DFT results

norsethite BaMgC2O6 (#166) by PBE -> total (electronic + ionic) dielectric constant 10.1
InGaAlP3 (#44) by PBEsol -> cell volume per atom 21.9 Å3/atom
ordered Ga0.2Al0.8P (#44), +1% axial strain in the [010] direction by r2SCAN -> calculated E_g (direct) 1.893 eV
Ga3P2As (Imm2), +2.4% uniaxial strain along [001] by PET-OMAD-S+D3(BJ) (machine-learned potential) -> cell volume per atom 20.5 Å3/atom
ScAlN2 (P3m1), at 5 GPa by r2SCAN -> cell volume per atom 12.0 Å3/atom
Sn3GeSSe7, sheet, +1% biaxial strain in its plane by PBEsol -> mean nearest-neighbor separation 2.619 Å, thickness t measured between outermost atomic centres 3.272 Å, smallest first-neighbour distance of sulfur 2.418 Å, longest S–neighbour distance in the first coordination sphere 2.605 Å
ordered Si0.5Ge0.25Sn0.25 (#8), -3.6% [100] uniaxial strain, lateral dimensions fixed by MACE-MPA-0 (machine-learned potential) -> E(ε) − E(0) 11.56 meV per atom, uniaxial tensile stress (negative in compression) -4.289 GPa
BaSrHf2Pd4Bi4 (#160) by PET-OMat-S (machine-learned potential) -> G_H 25.53 GPa, aggregate Young's modulus Y (VRH) 66.57 GPa, elastic constant C11 108.6 GPa, elastic constant C12 47.30 GPa, elastic constant C13 35.57 GPa, elastic constant C33 70.90 GPa
Na6GeTe (P-6m2) by PET-OMat-S (machine-learned potential) -> formation energy from the elements -0.35 eV/atom
AuCuSi4Sn4 (#5) by PBE -> Si-site bond distance averaged over the first neighbor shell 3.130 Å
Ba2RuNbO6 (#123), +2% axial strain in the [110] direction by CHGNet 0.3.0 (machine-learned potential) -> E(ε) − E(0) 2.150 meV per atom, uniaxial tensile stress (negative in compression) 2.330 GPa
Ag3Cu3Al2 (#25) by RPBE -> calculated E_gap 0.00 eV
demicheleite-(Cl) (bismuth thiochloride) by PBE0@PBE -> calculated E_g (direct) 3.177 eV; vs measured: band gap 1.89 eV (SbSI type)
MgTaO3 (#221) by PBEsol -> electronic density of states near the Fermi level (within about 0.2 eV) 0.293 states/eV per atom
Pb2CaMoO6 (#225), in the Ba2CaMoO6 lattice by HSE06@PBE -> calculated E_g (direct) 3.458 eV
Pt3PdFe3 (#146) by PET-OMat-S (machine-learned potential) (remark: without LO-TO splitting) -> highest phonon wavenumber at q = 0 (without LO–TO splitting) 204 1/cm